First-principles data

1. amorphous Si₃N₄ with NH₂ and NH surface densities of 4.3 and 4.3 nm⁻², etch step (*N)2(*NH)SiF + HF(g) + HF(g) → (*N)2SiF2 + *NH2 + HF(g) (HF breaking the Si-N back bond (to *NH), with a second HF as the proton's relay), central Si with r(Si–F) = 1.61 Å and r(Si–N) = 1.70, 1.78, 1.82 Å before reaction, scissile bond 1.70 Å, A_cell = 1.16 nm²: rev-vdW-DF2//r²SCAN+rVV10 (remark: r2SCAN+rVV10 missed its lab check on barriers; a higher saddle may lie on the way; a proton is already shared or passed in the adsorbed state; its edge-sharing tetrahedra may be unusually reactive; one patch of a glass that a learned potential made; one site of one small amorphous model; the path runs on past a lower adduct; the saddle covers only a later part of the step; the surface is metastable, as it has a lower form) activation barrier (from the adsorbed state) 2.40 eV, overall barrier (largest rise from any state to a later one, desorption included) 2.93 eV
2. fluorinated α-Al₂O₃(0001), θ(F) = 15.3 nm⁻², ligand transfer F* + AlCl(CH3)2 → CH3* + AlFCl(CH3), which hands CH3 to a top Al atom (originally bonded to 3 O and 3 F; already with 1 CH3 in place of as many F), in-plane supercell area: 1.37 nm2: r²SCAN+rVV10 (remark: this method missed its lab check on barriers; a lower path may exist; a surface atom is also pulled from its site; other bonds change too) activation barrier (from the adsorbed state) 1.80 eV, transition-state energy (relative to the separated reactants) 1.34 eV, reverse barrier (from the adsorbed products) 0.88 eV
3. fluorinated rutile TiO₂(110) surface with 5.2 terminal and 5.2 bridging F atoms per nm², etch step *TiF + HCl(g) → *TiF-Cl + H (on 1 O) (HCl splitting its H-Cl bond), in-plane supercell area: 1.15 nm2: RPBE//r²SCAN+rVV10 (remark: not checked against measurements; sensitive to the slab's thickness; the surface is metastable, as it has a lower form) activation barrier (from the adsorbed state) 1.64 eV, transition-state energy (relative to the separated reactants) 1.71 eV, reverse barrier 0.24 eV, overall barrier (largest rise from any state to a later one) 1.71 eV
4. hydrogen-covered InN(0001), reaction GeH4(g) + H* → GeH3* + H2(g) (exchange with a surface group; the molecule's H atom bonds to the surface group's H atom, and the rest of the molecule stays on the surface) at a surface In atom, H-covered to 0.75 monolayer, 1.30 nm² periodic surface cell: r²SCAN+rVV10 (remark: not checked against measurements) activation barrier (from the adsorbed state) 0.76 eV, transition-state energy (relative to the separated reactants) 0.22 eV, reverse barrier (from the adsorbed products) 0.85 eV
5. hydroxylated α-cristobalite SiO₂(101) (4.9 OH/nm², single silanols), etch step (*O)SnF3 + HF(g) + H2O(g) → *OH + H2O(g) + SnF4(g) (HF breaking the last Sn-O back bond, with H2O as the proton's relay; once the site has reacted with 2 HF; Sn in place of the reacting Si atom; the site also has a dative bond to *OH), lateral cell size: 1.63 nm²: RPBE//r²SCAN+rVV10 (remark: r2SCAN+rVV10 missed its lab check on barriers; a barrierless path may exist; a higher saddle may lie on the way; a proton is already shared or passed in the adsorbed state; the saddle covers only a later part of the step) activation barrier (from the adsorbed state) 1.61 eV
6. hydroxylated wurtzite-structure ZnO(101̄0) slab with 3.0 on-top OH, 3.0 bridging OH and 3.0 H₂O per nm², reaction O-H* + AlMe3 → O-AlMe2* + CH4 (first ligand exchange), 1.34 nm² simulation cell: HSE06-D3(BJ)//r²SCAN+rVV10 (remark: r2SCAN+rVV10 missed its lab check on barriers) activation barrier (from the adsorbed state) 0.59 eV, transition-state energy (relative to the separated reactants) -0.98 eV, reverse barrier (from the adsorbed products) 2.32 eV
7. fluorinated rutile SnO2(110), with 9.3 F per nm², ligand transfer F* + HBr → Br* + HF, which hands Br to a top Sn atom (originally bonded to 5 O and 1 F), 1.29 nm² cell: rev-vdW-DF2//r²SCAN+rVV10 (remark: r2SCAN+rVV10 missed its lab check on barriers; sensitive to the slab's thickness) activation barrier (from the adsorbed state) 0.83 eV, transition-state energy (relative to the separated reactants) 0.50 eV, reverse barrier (from the adsorbed products) 1.18 eV
8. hydroxylated bixbyite In₂O₃ (111) surface at a bridging-OH density of 3.4 nm⁻², etch step *In + *OH + HCl(g) + H2O(g) → *In-Cl + H2O(g) + H2O(g) (HCl turning OH into H2O, with H2O as the proton's relay), lateral cell size: 1.78 nm²: r²SCAN+rVV10 (remark: not checked against measurements; no saddle was found; the barrier from the intact adsorbed state is unknown) activation barrier (from the start of the path) 0.00 eV
9. (100)-oriented β-ZrF₄ surface, ligand transfer F* + SiBr4 → Br* + SiFBr3, which hands Br to a top Zr atom (originally bonded to 6 F), in-plane supercell area: 1.54 nm2: ωB97M-V//r²SCAN+rVV10 (remark: r2SCAN+rVV10 missed its lab check on barriers) activation barrier (from the adsorbed state) 0.81 eV, transition-state energy (relative to the separated reactants) 0.21 eV, reverse barrier (from the adsorbed products) 0.93 eV, overall barrier (largest rise from any state to a later one, desorption included) 0.81 eV
10. bare TiN(100) surface, etch step O2(g) → 2 O (each on 1 Ti) (O2 breaking its O-O bond), in-plane supercell area: 1.16 nm2: RPBE//r²SCAN+rVV10 (remark: not checked against measurements) activation barrier (from the adsorbed state) 0.18 eV, transition-state energy (relative to the separated reactants) -2.23 eV, reverse barrier 3.16 eV
11. otherwise H-covered Ge(001) with a (2×1) reconstruction, reaction CH3* + H* → CH4(g) (recombinative desorption) at facing atoms of two dimer rows (Ge-CH3 and Ge-H), 2.56 nm² simulation cell: RPBE//r²SCAN+rVV10 (remark: r2SCAN+rVV10 missed its lab check on barriers) activation barrier 2.15 eV, reverse barrier (from the adsorbed products) 1.19 eV
12. MgCl2(10-14), ligand transfer Cl* + SiI(CH3)3 → I* + SiCl(CH3)3, which hands I to a top Mg atom (originally bonded to 5 Cl), 1.56 nm² cell: ωB97M-V//r²SCAN+rVV10 (remark: r2SCAN+rVV10 missed its lab check on barriers) activation barrier (from the adsorbed state) 1.18 eV, transition-state energy (relative to the separated reactants) 0.46 eV, reverse barrier (from the adsorbed products) 0.59 eV
13. (011̄2) surface of α-AlF₃ at its pentacoordinate site, ligand transfer F* + HCl → Cl* + HF, which hands Cl to a top Al atom (originally bonded to 5 F), in-plane supercell area: 1.92 nm2: RPBE//r²SCAN+rVV10 (remark: r2SCAN+rVV10 missed its lab check on barriers; no saddle was found; the ligand ends on another atom) activation barrier (from the adsorbed state) 0.78 eV
14. Al(111) clean surface, reaction H2 → H* + H* (dissociative adsorption), 1.10 nm² simulation cell: r²SCAN+rVV10 (remark: this method missed its lab check on barriers) activation barrier (from the adsorbed state) 1.01 eV, transition-state energy (relative to the separated reactants) 0.99 eV, reverse barrier 0.56 eV
15. 4H-SiC(0001̄) with a monolayer of H (one on each outermost C atom), etch step H(g) → H (on the site's own C), with the surface's Si-C (the named bond) parted, which frees CH4 (the first reaction of H• near the C-Si back bond of (*Si)CH3; once the site has reacted with 2 H2), lateral cell size: 0.98 nm²: HSE06-D3(BJ)//r²SCAN+rVV10 (remark: this method missed its lab check on barriers; another bond may react more easily; on the hexagonally stacked one of this polytype's two terraces; semilocal DFT tends to lower or remove radicals' barriers) activation barrier (from the adsorbed state) 0.34 eV, transition-state energy (relative to the separated reactants) 0.30 eV, reverse barrier 3.00 eV, overall barrier (largest rise from any state to a later one) 0.34 eV
16. bare RuO₂(110) surface, etch step *OH + *OH → *O + H2O(g) (H2O forming from OH and a neighbouring OH; once the site has reacted with 2 HF), in-plane supercell area: 1.18 nm2: rev-vdW-DF2//r²SCAN+rVV10 (remark: not checked against measurements; its electronic state is in doubt; r2SCAN+rVV10's magnetism here may be an artefact; the initial surface may have a lower form) activation barrier 1.99 eV